Computed values

- the gas-phase ligand exchange ReF6 + Al(C2H5)3 → Re(C2H5)F5 + Al(C2H5)2F: ωB97X-D3(BJ) Re–C internuclear separation for the new bond in the first-listed product 2.08 Å, MBO of the newly formed Re–C bond in product 1 1.04, Hirshfeld stockholder charge on the first product's rhenium atom 0.83 e, Al-F distance (new bond, second product) 1.67 Å, Mayer bond order of the new Al-F bond in the second product 1.06, Hirshfeld charge on Al in the second product 0.63 e